compound & case & functional & remark & deformation energy of the surface [eV] & deformation energy of the adsorbate [eV] & interaction energy of the deformed adsorbate and surface [eV] & nonlocal dispersion term of the adsorption energy [eV] & zero-point energy change on adsorption [eV] & highest harmonic wavenumber of the adsorbate [cm-1] \\
\hline
MoCl$_5$ adsorption complex on an amorphous SiO$_2$ surface carrying Si-CH$_3$ groups (4.1 groups/nm²) & not dissociated, surface concentration 0.69E14 cm-2 & r2SCAN+rVV10 & one small patch, and a learned potential made the glass & 0.01 & 0.05 & -0.60 & -0.36 & 0.02 & 433 \\